Simulation summary

A Si vacancy (charge -1; spin moment 1 μB; 7.6 Å into the Si from the interface; nearest its centre are Si at 1.8 Å, Si at 2.0 Å and Si at 2.1 Å) in a stack of SiO2 on Si(001) under 1.5% biaxial tension was studied in PBEsol on HSE06 geometries (remark: atoms' shifts narrowly missed their lab check; one small model of the interface), where its initial-state Si 2p binding energy shift due to the defect, for a single atom 1.8 Å from the defect centre equals 0.43 eV, its initial-state Si 2p binding energy shift due to the defect, for a single atom 2.0 Å from the defect centre equals -0.01 eV, its initial-state Si 2p binding energy shift due to the defect, for a single atom 2.1 Å from the defect centre equals -0.62 eV, its initial-state Si 2p binding energy shift due to the defect, for a single atom 2.5 Å from the defect centre equals -0.30 eV, its defect-induced Si 2p BE shift without final-state effects (one atom 3.5 Å from the defect center, lower signed value of the 2 site types there) equals -0.10 eV and its defect-induced Si 2p BE shift without final-state effects (one atom 3.5 Å from the defect center, higher signed value of the 2 site types there) equals 0.02 eV.